Within DFT (r2SCAN), Ti₂ZrH₄ (Fd3̄m) is found to have a Drude plasma energy ħΩ_p of 0.77 eV, a root-mean-square Fermi velocity of 2.71 ×10⁵ m/s and a ρλ of 250 ×10⁻¹⁶ Ω m².

Zn₄VTi₃ (Pmmm) was studied in DFT (r2SCAN), where its Drude plasma energy ħΩ_p equals 3.01 eV, its root-mean-square Fermi velocity equals 3.34 ×10⁵ m/s, its ρλ equals 19.0 ×10⁻¹⁶ Ω m², its minimum plasma energy ħω_p equals 2.40 eV, its plasma frequency along the direction where it is highest equals 3.89 eV and its ρλ along the most favorable axis equals 11.0 ×10⁻¹⁶ Ω m².

NbMoS4 (P-6m2) was studied in r²SCAN+rVV10, where its Drude plasma energy ħΩ_p equals 0.82 eV, its root-mean-square Fermi velocity equals 1.73 ×10⁵ m/s, its ρλ equals 159 ×10⁻¹⁶ Ω m², its minimum plasma energy ħω_p equals 0.80 eV, its plasma frequency along the direction where it is highest equals 0.86 eV and its ρλ along the most favorable axis equals 141 ×10⁻¹⁶ Ω m².

Within r²SCAN+rVV10, Ca3Y2ScTe6 (C2/m) is found to have a Drude plasma energy ħΩ_p of 3.53 eV, a root-mean-square Fermi velocity of 5.55 ×10⁵ m/s, a ρλ of 23.0 ×10⁻¹⁶ Ω m², a minimum plasma energy ħω_p of 2.84 eV, a plasma frequency along the direction where it is highest of 3.95 eV and a ρλ along the most favorable axis of 18.9 ×10⁻¹⁶ Ω m².

Within DFT (r2SCAN), Sr2Rh4BiAs3 (P-4m2) is found to have a Drude plasma energy ħΩ_p of 3.66 eV, a root-mean-square Fermi velocity of 4.45 ×10⁵ m/s, a ρλ of 17.0 ×10⁻¹⁶ Ω m², a minimum plasma energy ħω_p of 2.74 eV, a plasma frequency along the direction where it is highest of 4.04 eV and a ρλ along the most favorable axis of 13.5 ×10⁻¹⁶ Ω m².

Within DFT (r2SCAN), InNb₃ (Pm3̄n) is found to have a Drude plasma energy ħΩ_p of 4.09 eV, a root-mean-square Fermi velocity of 2.64 ×10⁵ m/s and a ρλ of 8.71 ×10⁻¹⁶ Ω m².

Au₃Ge₂ (P1̄) was studied in DFT (r2SCAN), where its Drude plasma energy ħΩ_p equals 4.89 eV, its root-mean-square Fermi velocity equals 7.52 ×10⁵ m/s, its ρλ equals 16.6 ×10⁻¹⁶ Ω m², its minimum plasma energy ħω_p equals 4.52 eV, its plasma frequency along the direction where it is highest equals 5.44 eV and its ρλ along the most favorable axis equals 14.0 ×10⁻¹⁶ Ω m².

VTaB₂ (Amm2) was studied in DFT (r2SCAN), where its Drude plasma energy ħΩ_p equals 4.01 eV, its root-mean-square Fermi velocity equals 4.96 ×10⁵ m/s, its ρλ equals 15.7 ×10⁻¹⁶ Ω m², its minimum plasma energy ħω_p equals 3.42 eV, its plasma frequency along the direction where it is highest equals 4.31 eV and its ρλ along the most favorable axis equals 14.0 ×10⁻¹⁶ Ω m².